Calculated properties

[r2SCAN] InGaZnO₄ in P2/m, P dopant on an O site (PO), Ga and Zn ordered in rows, charge +1, on the O site with 2 Ga at 1.90 Å and 2 Zn at 1.99 to 2.34 Å (remark: such values missed their lab check, which had only other elements): initial-state Zn 2p core-level binding energy shift relative to the pristine crystal for an atom 2.1 Å from the defect center = 1.24 eV, initial-state E_B(defective) − E_B(pristine) for Ga 2p, averaged over 2 atoms 2.3 Å from the defect center = 0.28 eV, initial-state Zn 2p core-level binding energy shift relative to the pristine crystal for an atom 3.1 Å from the defect center = 0.70 eV, initial-state In 3d core-level binding energy shift relative to the pristine crystal for an atom 3.1 Å from the defect center = 0.41 eV, initial-state E_B(defective) − E_B(pristine) for In 3d, averaged over 2 atoms 3.9 Å from the defect center = 0.70 eV, initial-state Ga 2p core-level binding energy shift relative to the pristine crystal for an atom 4.3 Å from the defect center = 0.52 eV
[r2SCAN] ZnO, pair made of a S dopant on an O site and a S dopant on an O site (SO–SO), charge +2 (remark: such values missed their lab check, which had only other elements): initial-state Zn 2p core-level binding energy shift relative to the pristine crystal for an atom 2.1 Å from the defect center = 2.66 eV, average initial-state Zn 2p core-level shift (CLS, binding-energy scale) from pristine bulk for 2 atoms in the shell 2.8 Å from the defect center, lower in value of the shell's 2 environments = 1.37 eV, initial-state Zn 2p core-level binding energy shift relative to the pristine crystal, averaged over 2 atoms at 2.8 Å from the defect center (higher value of 2 inequivalent site types at that distance) = 1.46 eV, initial-state E_B(defective) − E_B(pristine) for Zn 2p, averaged over 2 atoms 3.7 Å from the defect center = 1.79 eV, initial-state Zn 2p core-level binding energy shift relative to the pristine crystal for an atom 4.6 Å from the defect center = 0.97 eV